Computed values

Q: What does r2SCAN+rVV10 give for SiBr$_2$ (C2/c)?
A: The average Bader volume of Si is 13.3 Å³ and the average Bader volume of Br is 41.2 Å³.

Task: estimate the r²SCAN result for Y$_3$Zn$_{11}$ (Immm).
Answer: average Bader volume of Y 16.0 Å³ and average Bader volume of Zn 17.8 Å³

Q: What does r2SCAN+rVV10 give for Ba$_2$Cu (I4/mmm)?
A: The average Bader volume of Ba is 40.4 Å³ and the average Bader volume of Cu is 36.2 Å³.

Task: estimate the r²SCAN result for GdScZn$_4$ (P6/mmm).
Answer: average Bader volume of Gd 19.8 Å³, average Bader volume of Sc 11.7 Å³ and average Bader volume of Zn 20.4 Å³

Task: estimate the r²SCAN result for tetragonal Rb$_2$KInF$_6$.
Answer: average Bader volume of Rb 27.2 Å³, average Bader volume of K 18.3 Å³, average Bader volume of In 11.0 Å³ and average Bader volume of F 17.2 Å³

Q: What does r²SCAN give for Na$_2$Hg(SO$_4$)$_2$ (C2/c)?
A: The average Bader volume of Na is 8.9 Å³, the average Bader volume of Hg is 17.5 Å³, the average Bader volume of S is 3.5 Å³ and the average Bader volume of O is 15.5 Å³.

Q: What does r²SCAN give for ZnAl$_2$S$_4$ (Pm)?
A: The average Bader volume of Zn is 13.0 Å³, the average Bader volume of Al is 5.3 Å³ and the average Bader volume of S is 30.7 Å³.

Task: estimate the r²SCAN result for TaRh4Pt2 (P1).
Answer: average Bader volume of Ta 11.7 Å³, average Bader volume of Rh 14.4 Å³ and average Bader volume of Pt 16.6 Å³

Task: estimate the r²SCAN result for Ce$_2$PdGa$_{10}$ (I4/mmm).
Answer: average Bader volume of Ce 22.5 Å³, average Bader volume of Pd 19.7 Å³ and average Bader volume of Ga 18.6 Å³

Task: estimate the r2SCAN+rVV10 result for C$_{16}$H$_{13}$BrO (P$\bar{1}$).
Answer: average Bader volume of C 10.4 Å³, average Bader volume of H 6.5 Å³, average Bader volume of O 18.7 Å³ and average Bader volume of Br 37.3 Å³

Task: estimate the r²SCAN result for BaHfN$_2$ (P4/nmm).
Answer: average Bader volume of Ba 25.5 Å³, average Bader volume of Hf 11.7 Å³ and average Bader volume of N 17.2 Å³

Task: estimate the r2SCAN+rVV10 result for Ba$_2$InSb$_2$ (Cmc2$_1$).
Answer: average Bader volume of Ba 32.2 Å³, average Bader volume of In 29.9 Å³ and average Bader volume of Sb 52.2 Å³

Task: estimate the r2SCAN+rVV10 result for Na3LiI4 (Cmmm).
Answer: average Bader volume of Na 10.0 Å³, average Bader volume of Li 4.5 Å³ and average Bader volume of I 53.8 Å³

Q: What does r²SCAN give for La$_3$Ni$_8$Zn (R3m)?
A: The average Bader volume of La is 19.0 Å³, the average Bader volume of Ni is 13.9 Å³ and the average Bader volume of Zn is 14.7 Å³.

Task: estimate the r²SCAN result for NbP$_2$S$_8$ (P$\bar{4}$n2).
Answer: average Bader volume of Nb 12.2 Å³, average Bader volume of P 10.0 Å³ and average Bader volume of S 29.8 Å³

Task: estimate the r2SCAN+rVV10 result for BaAgSeI (R$\bar{3}$m).
Answer: average Bader volume of Ag 23.4 Å³, average Bader volume of Ba 27.3 Å³, average Bader volume of Se 31.4 Å³ and average Bader volume of I 54.4 Å³

Task: estimate the r²SCAN result for Ag$_2$ZnO$_2$ (P4$_3$2$_1$2).
Answer: average Bader volume of Ag 17.8 Å³, average Bader volume of Zn 10.6 Å³ and average Bader volume of O 12.3 Å³

Task: estimate the r2SCAN+U result for Bi$_4$CoFe$_3$O$_{12}$ (P1).
Answer: average Bader volume of Bi 17.7 Å³, average Bader volume of Co 7.8 Å³, average Bader volume of Fe 7.6 Å³ and average Bader volume of O 12.3 Å³

Q: What does r²SCAN give for Ta$_3$Rh$_4$Pd (Pmma)?
A: The average Bader volume of Ta is 13.4 Å³, the average Bader volume of Rh is 16.5 Å³ and the average Bader volume of Pd is 15.3 Å³.

Task: estimate the r²SCAN result for ScNbGaC (P-6m2).
Answer: average Bader volume of Sc 10.6 Å³, average Bader volume of Nb 14.0 Å³, average Bader volume of Ga 23.6 Å³ and average Bader volume of C 13.6 Å³

Task: estimate the r²SCAN result for Sr$_3$IrZn (Pmmn).
Answer: average Bader volume of Sr 24.4 Å³, average Bader volume of Ir 44.7 Å³ and average Bader volume of Zn 41.8 Å³

Task: estimate the r²SCAN result for EuAuAs (P6$_3$/mmc).
Answer: average Bader volume of Eu 19.9 Å³, average Bader volume of Au 25.9 Å³ and average Bader volume of As 25.1 Å³

Task: estimate the r²SCAN result for Pd$_3$CuTe (P2$_1$/m).
Answer: average Bader volume of Pd 16.3 Å³, average Bader volume of Cu 11.6 Å³ and average Bader volume of Te 19.0 Å³

Q: What does r2SCAN+rVV10 give for FrAs4O6I (P6/mmm)?
A: The average Bader volume of Fr is 39.7 Å³, the average Bader volume of As is 15.7 Å³, the average Bader volume of O is 15.4 Å³ and the average Bader volume of I is 42.7 Å³.

Task: estimate the r2SCAN+rVV10 result for C$_{15}$H$_{12}$N$_4$ (P$\bar{1}$).
Answer: average Bader volume of C 9.6 Å³, average Bader volume of H 6.2 Å³ and average Bader volume of N 18.9 Å³

Task: estimate the r2SCAN+rVV10 result for Na4SrSb2 (R-3m).
Answer: average Bader volume of Na 11.5 Å³, average Bader volume of Sr 22.8 Å³ and average Bader volume of Sb 68.7 Å³

Task: estimate the r²SCAN result for LaAu$_3$Al$_3$ (Pmmn).
Answer: average Bader volume of La 21.6 Å³, average Bader volume of Au 29.6 Å³ and average Bader volume of Al 8.6 Å³

Task: estimate the r²SCAN result for SrZn (Cmcm).
Answer: average Bader volume of Sr 24.8 Å³ and average Bader volume of Zn 37.8 Å³

Task: estimate the r²SCAN result for Sc$_2$InS (R$\bar{3}$m).
Answer: average Bader volume of Sc 12.2 Å³, average Bader volume of In 35.0 Å³ and average Bader volume of S 24.1 Å³

Task: estimate the r²SCAN result for SrAuZn$_2$Si (I4mm).
Answer: average Bader volume of Sr 18.1 Å³, average Bader volume of Au 27.4 Å³, average Bader volume of Zn 16.0 Å³ and average Bader volume of Si 21.7 Å³

Q: What does r²SCAN give for CaCuSn (Imm2)?
A: The average Bader volume of Ca is 14.3 Å³, the average Bader volume of Cu is 20.7 Å³ and the average Bader volume of Sn is 31.5 Å³.

Task: estimate the r²SCAN result for Pd$_9$Bi$_2$Sb (P4/mmm).
Answer: average Bader volume of Pd 16.4 Å³, average Bader volume of Bi 19.0 Å³ and average Bader volume of Sb 17.3 Å³